Computed values

Ta substituting for Mo (next to 1 Al, 3 Ti and 4 W) in TiW2Mo4Al (R-3m) (1 in 16) was studied in r²SCAN, where its a-axis lattice constant equals 4.457 Å, its unit-cell edge length c equals 21.78 Å, its mean dopant–neighbour distance over the 8 closest atoms equals 2.775 Å and its atomic volume change ΔΩ/Ω_0 equals 0.529 %.